First-principles data

compound & system & method & remark & percolation barrier for migration, referenced to the deepest site, charge +1 [eV] \\
\hline
interstitial H in amorphous InGaZnO4 of low density (4.75 g/cm³) & 168-atom sample no. 4 & HSE06 & a learned potential made the glass; the activation energy is too high, to judge by measurements & 1.23 \\
interstitial H in amorphous Ga-Zn oxide (Ga:Zn = 1:1) & 162-atom sample no. 7 & HISS & a learned potential made the glass; the activation energy is too high, to judge by measurements & 1.29 \\
interstitial H in amorphous In-Ga-Sn oxide (In:Ga:Sn = 4:1:1) & 155-atom sample no. 2 & HISS & a learned potential made the glass; the activation energy is too high, to judge by measurements on In-Ga-Zn oxides & 1.39 \\
interstitial H in amorphous In-Sn-Zn oxide (In:Sn:Zn = 4:1:1) & 150-atom sample no. 4 & r2SCAN & a learned potential made the glass; the activation energy is too high, to judge by measurements on In-Ga-Zn oxides & 1.22 \\
interstitial H in a non-crystalline In-W-Zn mixed oxide (In:W:Zn = 3:1:2 by moles of metal) & averaged over samples & r2SCAN & a learned potential made the glass; the activation energy is too high, to judge by measurements on In-Ga-Zn oxides & 1.26 \\
interstitial H in a non-crystalline In-Si-Zn mixed oxide (In:Si:Zn = 3:1:2 by moles of metal) & 145-atom cell, configuration 1 & r2SCAN & a learned potential made the glass; the activation energy is too high, to judge by measurements on In-Ga-Zn oxides & 1.32 \\
interstitial H in a non-crystalline In-Ga-Zn mixed oxide (In:Ga:Zn = 3:1:1 by moles of metal) & 168-atom cell, configuration 8 & HISS & a learned potential made the glass; the activation energy is too high, to judge by measurements & 1.43 \\